K2AgNpO6 in I4/mmm, #139 | r2SCAN (remark: Its Ag is formally divalent, but has no moment here. Opposed spins weren't tried, and may lie lower and have a far wider gap, so this state and its values may be false) | energy spacing of the two uppermost valence bands: 0.51 eV
titanyl sulfate in C2/c, #15 | r2SCAN | energy spacing of the two uppermost valence bands: 0.00 eV
Ba2Ag8S7 in Pmn21, #31 | r2SCAN | energy spacing of the two uppermost valence bands: 0.00 eV
C10H10N6O in C2/c, #15 | r2SCAN+rVV10 | energy spacing of the two uppermost valence bands: 0.20 eV
C16H12ClNOS in P-1, #2 | r2SCAN+rVV10 | energy spacing of the two uppermost valence bands: 0.16 eV
La(SeH)2Cl in P21/m, #11 | r2SCAN | energy spacing of the two uppermost valence bands: 0.39 eV
(N2H5)2(C6O4Cl2) in P21/c | r2SCAN+rVV10 | energy spacing of the two uppermost valence bands: 0.00 eV
calcium magnesium oxide in Pnma, #62 | r2SCAN | energy spacing of the two uppermost valence bands: 0.00 eV